AlScO3 (P3m1) was studied in vdW-DF (remark: doubtful: it includes the strain energy of another functional's geometry), where its formation energy equals -3.34 eV atom⁻¹.

Within SevenNet-l3i5 (machine-learned potential), InGaAl2O6 (Cm) is found to have an average volume per atom of 11.2 Å3/atom.

Within PBEsol, a neutral Mo vacancy (3-fold site) in HfMoN2 (P3) (36-atom cell, from the pure elements) is found to have an E_f of 3.96 eV.

Within r2SCAN, a neutral W monovacancy (next to 8 W) in Nb2W3 (I4/mmm) (25 atoms/cell) is found to have an average outward movement of the atoms coordinating the defect site of -0.042 Å and a maximum atomic displacement in the host lattice of 0.043 Å.

Within r2SCAN, the (110) surface of TiZrN2 (P4/mmm) (11.0 Å film) is found to have a DOS within ~0.2 eV of EF of 0.433 states/eV per atom.

Sn2SSe3 (P2_1/m) was studied in PET-OMAD-S+D3(BJ) (machine-learned potential) (remark: doubtful: it relaxed to a cell whose proportions differ from the given one's by over 8%), where its lowest optical phonon frequency at Γ (imaginary shown as negative) equals 39.69 1/cm.

the (001) InAs surface (Pa-3) (7.5 Å thick layer) was studied in PBEsol (remark: doubtful: the cells may differ in a second way, such as a distortion that only some of them made, so their differences needn't come from the stated change), where its CBM depth below vacuum equals 4.07 eV. As measured, InAs (zincblende, F-43m) has an electron affinity of 4.9 eV (298 K).

Within PBE, Mg2GeSiN4 (Pc) is found to have a conduction-band effective mass of 0.30 m₀.

Within MACE-MPA-0 (machine-learned potential), the (110) HfPtSi surface (Pnma) (5.0 Å thick layer) is found to have a surface formation energy of 1.88 J/m^2.

The (010) surface of ZrWN2O2 (Pc) (15.3 Å film) was studied in PBE, where its CBM depth below vacuum equals 4.90 eV.

the (100) Mg3Zn2O5 surface (C2/m) (8.7 Å thick layer) was studied in PBE, where its average nearest-neighbor distance ⟨dNN⟩ equals 2.000 Å, its slab thickness between the outermost nuclei equals 7.683 Å and its separation of the closest pair of atoms equals 1.906 Å.

the (001) tetragonal PbWO4 surface (11.9 Å thick layer) was studied in MS2, where its CBM depth below vacuum equals 4.18 eV.